Compound  Symmetry  Theory  Result
Bi<sub>2</sub>AgSr  I4/mmm  r2SCAN+rVV10  modulus of rigidity 16.9 GPa; E-modulus 44.6 GPa; Poisson's ratio 0.32; calculated density 8.81 g/cm^3; K 38.7 GPa; universal anisotropy factor A<sub>U</sub> 0.85
BaSrMgBi2  Cmc21  r2SCAN+rVV10  E<sub>f</sub> -1.02 eV per atom